Calculations on the EtCp-covered Ir(211) surface (1.6 ligands/nm²) with one O adatom added (in-plane cell area 1.82 nm²) with RPBE//rev-vdW-DF2 (remark: the same calculation in rev-vdW-DF2 missed its lab check on clean surfaces) yield a formation energy with H₂O(g) and H₂(g) as reference states of -0.08 eV.

With rev-vdW-DF2, we obtain for the band of the Zr-O stretch of O bonded to Hf and Zr (mixed with the antisymmetric Zr-O stretch of O bonded to Hf and three Zr; the lower in wavenumber of 2 such; one mode per cell) at the reacting site after the step O-H* + O-HfCl3* → (O)2HfCl2* + HCl (earlier: HfCl4 binds at O-H and loses Cl as HCl) on hydroxylated monoclinic ZrO2(-111), with 4.5 bridging OH per nm² (1.3 nm² cell) (remark: the product may have lower forms) a mean bond length ⟨r⟩ of the stretching bonds of 1.953 Å.

With ωB97M-V//ωB97X-D3(BJ), we obtain for the exchange reaction RhF₆(g) + In(CH₃)₃(g) → Rh(CH₃)F₅(g) + In(CH₃)₂F(g) (remark: not checked against measurements; DFT didn't confirm the whole path) a transition-state enthalpy at 298 K relative to the separated reactants, quartet path, step 2 of 2 of -379.0 kJ mol⁻¹.

With optB88-vdW//rev-vdW-DF2, we obtain for SiH₃CH₃* → SiH₂CH₃* + H* on Si-terminated PtSi(011) (b < a < c) with 17.7 Pt nm⁻² preadsorbed (in-plane cell area 1.58 nm²) (remark: not checked against measurements; an adsorbed state may be short-lived; it may split as it lands) a reaction energy at infinite separation of the adsorbed species of -0.95 eV.

Calculations on N on O's site next to N on O's site in HfO2 in Pca21 (charge -1, spin 1/2, on the O site with 3 Hf at a mean 2.10 Å and the O site with 4 Hf at a mean 2.18 Å, about C1 symmetry, nucleus: Hf with 6 O at 2.04 to 2.27 Å and 1 N at 2.17 Å, 2.17 Å from the atom with the most spin) with PBEsol on HSE06 geometries (remark: this charge is never the stable one; the electron may be partly the host's own; the isotropic part lacks core polarization) yield a ¹⁷⁷Hf isotropic hyperfine parameter a_iso of -19.1 MHz and a ¹⁷⁷Hf anisotropic hyperfine parameter b (A∥ = a + 2b) of -0.27 MHz.

Calculations on the nonpolar Pbcn phase of HfO₂ with 6.25% cation-site Al and 3.12% anion-site H substitution (zero pressure, one Hf₃₀Al₂O₆₂H₂ SQS) with DFT (LDA) (remark: not checked against measurements) yield an energy difference from the polar Pca2_1 phase, E − E(Pca2_1) of 113.4 meV per formula unit.

Calculations on vacancy-mediated La diffusion in NiAl in Pm-3m, cubic (occupying the Ni lattice site, associated with a missing Ni atom) with optB86b-vdW on r2SCAN geometries (remark: not checked against measurements; may not be converged with the cell's size; the host rearranges differently round the pair and the lone vacancy; in the lowest pair an atom of Al has filled the Ni vacancy and left its own site empty) yield a solute–vacancy binding energy (positive = attractive) of 1.11 eV.

Calculations on a Ga atom (bonded to 4 O at 1.80 to 1.90 Å; 2.4 Å from the defect's centre; 6.8 Å into the amorphous InGaZnO4 from the interface) at an O vacancy with added 2 H (charge +4; 5.5 Å into the amorphous InGaZnO4 from the interface) in a stack of all-amorphous HfO₂-on-InGaZnO₄ stack with PBEsol ΔSCF on HSE06 geometries (remark: atoms' shifts narrowly missed their lab check; one small model of the interface; includes a wider rearrangement of the stack; atoms move off their sites; the passivant doesn't stay bonded at the defect) yield a Ga 2p BE shift (reference: mean peak position inside the amorphous InGaZnO₄, defect absent) of 0.73 eV, a Ga 2p ΔBE (initial-state part, ref. mean BE inside a-InGaZnO₄ without the defect) of 0.70 eV and a final-state shift ΔEFS(Ga 2p) vs. the mean line inside a-InGaZnO₄ without the defect of 0.03 eV.

Calculations on (3-dimethylaminopropyl)dimethylindium adsorbed on hydroxylated bixbyite In2O3(111), with 3.4 bridging OH per nm² (0.56 intact molecules per nm²) with r2SCAN+rVV10 (remark: partly dissociated, with a bond stretched by over 18%; electrons probably enter the slab's conduction band, so it's sensitive to the cell and method; a bond of the surface opens) yield a net QTAIM charge of the adsorbate of 1.18 e and an adsorption-induced vacuum level shift of -0.73 eV.

With hybrid DFT (HSE06), we obtain for a complex of a F-for-O substitution and a Hf-for-Al substitution (F(O)–Hf(Al)) in theta-Al₂O₃ (charge -1, spin 1/2, on the O site with 3 Al at a mean 1.83 Å and the Al site with 6 O at a mean 1.93 Å, about C1 symmetry, nucleus: Hf with 5 O at 2.07 to 2.38 Å and 1 F at 2.20 Å, part of the defect and with the most spin) (remark: hardly checked against measurements for such a metal; the orbital term is left out, and may be large; the isotropic part lacks core polarization) a hafnium-177 hyperfine interaction tensor eigenvalue closest to zero of -1.22 MHz, a hafnium-177 hyperfine interaction tensor eigenvalue with the middle absolute value of 32.0 MHz and a principal component of A(¹⁷⁷Hf) with the largest absolute value of 55.5 MHz.

With r2SCAN+rVV10, we obtain for the etch step *TaF3 + *F → TaF4(g) (the Ta is an adatom, and takes F from the terrace) on Ta(110) with 7.3 F per nm² on its terrace (1.23 nm² cell) (remark: not checked against measurements; the open-shell product is less sure) an overall energy barrier, desorption included (largest energy rise from any state to any later state) of 2.81 eV.

Calculations on a single Cl atom inserted into amorphous Ta₅₀C₂₅N₂₅ (ensemble average over cells, no zero-point contribution) with PBEsol on rescaled r2SCAN geometries (remark: not checked against measurements; a site's energy may be too low, if the glass itself settled; a most stable site has a host atom moved to another place, and a lower one may have been missed; the glass itself settled at a site, which makes this unsure; a learned potential made the glass) yield a solution energy Es per dissolved atom at the energetically preferred site, from Cl₂ gas of -0.92 eV.